DFT results

1. α-quartz silicon(IV) oxide [P3₂21], S replacing O: r2SCAN with HSE06 band edges (remark: an unsure finite-size correction; the carriers may be the host's own; a charge may not be stable; the host's gap may be too narrow) double donor level (2+/+) above E_v 0.45 eV, double donor level (2+/+) below E_c 7.35 eV